{"formula": "native copper oxide modeled as Cu2O(100) with 5.6 bridging OH nm⁻²", "case": "reaction Ru(cymene)(chd) → C16H21Ru* + H* (by C-H scission; Ru(cymene)(chd) = (1,3-cyclohexadiene)(p-cymene)ruthenium), cell footprint 1.43 nm²", "xc": "r2SCAN+rVV10", "remark": "not checked against measurements", "adsorbed-product state energy with respect to the isolated reactants [eV]": 0.08}
{"formula": "CH2CNCH2(ads) → CH2N(ads) + CH2C(ads) on mixed-terminated (Al/Rh) RhAl(110)", "xc": "r2SCAN+rVV10//rev-vdW-DF2", "remark": "not checked against measurements", "energy change of the surface reaction, each species adsorbed on its own [eV]": 0.05}
{"formula": "aqueous-phase association [NbF4(OH)(H2O)] + HF ⇌ [NbF5(H2O)2]", "xc": "r2SCAN-D4/SMD//B3LYP-D4 with no outer waters", "remark": "not checked against measurements, and ωB97M-V/SMD's mean absolute error on binding constants is 8.1 log units", "log K value for the reaction at 25 °C": 3.4}
{"formula": "Mo/N-terminated β-Mo2N(001) with adsorbed Mo(HBr)(NH2)Br2", "xc": "r2SCAN+rVV10//rev-vdW-DF2", "remark": "the same calculation in rev-vdW-DF2 missed its lab check; some starts fell apart, so it may be short-lived", "formation energy referenced to solid Mo and gas-phase HBr, NH3 and H2 [eV]": -4.82}
{"formula": "clean Mo(110)", "case": "reaction SiH3(NiPr2) → SiH2(NiPr2)* + H* (SiH3(NiPr2) = (diisopropylamino)silane) at a full inhibitor layer of butanethiol (bound by BuSH → C4H9S* + ½ H2; 5.9 per nm²), cell footprint 1.54 nm²", "xc": "optB88-vdW//r2SCAN+rVV10", "remark": "not checked against measurements; the inhibitors move aside, over an unknown barrier; the top may be a constrained point on the way into the layer", "transition-state energy relative to the separated reactants [eV]": 3.06}
{"formula": "amorphous Si3N4 with 4.3 NH2 and 4.3 NH per nm²", "case": "Mo(CO)6 adsorbed on a full inhibitor layer of butanoic acid (bound by nPrCOOH + NH2* → C4H7O2* + NH3; 4.3 per nm²), less one molecule per cell,, 1.16 nm² cell", "xc": "ωB97M-V//r2SCAN+rVV10", "remark": "not checked against measurements; one patch of a glass that a learned potential made; the slab has a lower form", "molecular ΔE_ads (negative for binding) [eV]": -0.69}
{"formula": "gallium zinc oxide (amorphous, 1 Ga per 5 Zn)", "case": "Zn atom (bonded to 4 O at 1.90 to 2.03 Å), sample 1, generated by quenching, no defect introduced", "xc": "r2SCAN meta-GGA", "remark": "such values missed their lab check; a learned potential made the glass", "⁶⁷Zn NQCC (C_Q) [MHz]": -24.9, "asymmetry η_Q of the quadrupole coupling tensor": 0.72}
{"formula": "Cu (copper)", "sg": "Fm-3m, No. 225", "case": "I at a vacancy trap site, iodine uptake from gaseous I2 at a site bordered by 12 Cu, counting the cost of creating the vacancy", "xc": "r2SCAN+rVV10 on rescaled r2SCAN geometries", "remark": "not checked against measurements", "solution energy E_sol excluding zero-point energy [eV]": 2.82, "E_sol incl. r2SCAN ZPE [eV]": 2.84}
{"formula": "gas-phase dissociation InCl2(OtBu)⁺ → InCl(OtBu) + Cl⁺", "xc": "ωB97M-V//ωB97X-D3(BJ)", "remark": "not checked against measurements; the ion is at best metastable", "fragmentation energy at 0 K [eV]": 7.59}
{"formula": "a-Al2O3 slab with 7.2 surface OH per nm²", "case": "WCl5 adsorbed, cell footprint 1.11 nm²", "xc": "transition-state theory on r2SCAN+rVV10", "remark": "not checked against measurements; includes a surface proton's move; one patch of a glass that a learned potential made; the adsorbed molecule has a nearly broken bond; the slab has a lower form", "Arrhenius E_a for molecular desorption at 250 °C [eV]": 2.14, "log10 of the attempt frequency for molecular desorption in s⁻¹ at 250 °C": 18.9, "log10(k_des/s⁻¹) for molecular desorption at 150 °C": -6.6, "log10(k_des/s⁻¹) for molecular desorption at 250 °C": -1.7, "log10(k_des/s⁻¹) for molecular desorption at 350 °C": 1.6, "log10(k_des/s⁻¹) for molecular desorption at 450 °C": 3.9}
{"formula": "gas-phase dissociative ionization e⁻ + Si(iPr)Cl2 → Si(iPr)Cl + Cl⁺ + 2 e⁻", "xc": "r2SCAN-D4//ωB97X-D3(BJ)", "remark": "not checked against measurements", "0 K thermochemical threshold energy [eV]": 16.77}
{"formula": "reaction Ru(dmbd)(CO)3* + O* → Ru(CO)3* + CH3C(CH2)C(CH2)(CH3)O* on Ru(0001) precovered with 7.5 O per nm²", "case": "1.59 nm² cell, dmbd: 2,3-dimethylbutadiene", "xc": "r2SCAN+rVV10//rev-vdW-DF2", "remark": "the same calculation in rev-vdW-DF2 missed its lab check on clean surfaces' barriers; an adsorbed state may be short-lived; the barrier may be too high, as the path starts above the reactants' lowest state; only an estimate, as no saddle converged", "energy barrier measured from the isolated adsorbed reactants [eV]": 2.68}